DFT results

DFT-r2SCAN run on Sc3AsP in Pmmn finished: electronic density of states at the Fermi level N(EF) = 0.54 per eV per atom